First-principles data

We ran DFT-r2SCAN on the (0001) surface of VRu3 in P63/mmc (8.4 Å film) and found that its density of states within about 0.2 eV of the Fermi energy is 0.904 states/eV per atom.
When a Mo₁₃W₂(110) slab in P1̄, triclinic (8.4 Å thick film) is calculated with DFT-HSE06 (remark: doubtful: a label or description may not fit the structure that was computed), the density of states within about 0.2 eV of the Fermi energy is 0.601 states/eV per atom.
When NbTa₄W in P4/mmm, tetragonal is calculated with DFT (LDA), the density of states within about 0.2 eV of the Fermi energy is 1.148 states/eV per atom.
When GaIn₅Mg₄ in P1̄, triclinic is calculated with MS-PBEl, the density of states within about 0.2 eV of the Fermi energy is 0.362 states/eV per atom.
We ran DFT-HSE06 on an Al₃Cu₂PtZr₃(101̄0) slab in P6̄2m, hexagonal (17.0 Å thick film) and found that its density of states within about 0.2 eV of the Fermi energy is 0.365 states/eV per atom.
When the (110) surface of EuHg in Pm-3m (10.7 Å film) is calculated with HISS (remark: doubtful), the density of states within about 0.2 eV of the Fermi energy is 0.609 states/eV per atom.
When an orthorhombic GdO₃V(001) slab (5.3 Å thick film) is calculated with DFT-PBEsol (remark: not the ground state), the density of states within about 0.2 eV of the Fermi energy is 0.949 states/eV per atom, the spin polarisation near the Fermi level is 10.43 % and the max. atomic spin moment ms is 6.858 Bohr magnetons.
When CuGe₂Hf in P4/nmm, tetragonal is calculated with vdW-DF3-opt1, the density of states within about 0.2 eV of the Fermi energy is 0.390 states/eV per atom.